Calculated properties

ωB97X-D3(BJ) gives the gas-phase formation of InH$_3$ and AlH$_2$F from InH$_2$F and AlH$_3$ via ligand exchange a d(In-F) for the reacting bond of reactant 1 of 1.96 angstrom, a Mayer bond order (MBO) of the reactive In–F bond in the first reactant of 0.80, a Hirshfeld stockholder charge of the first reactant's indium atom of 0.63 e, a r(Al-H) for the reacting bond of reactant 2 of 1.59 angstrom, a Mayer bond order of the reacting Al-H bond in the second reactant of 0.95 and a Hirshfeld charge on Al in the second reactant of 0.49 e.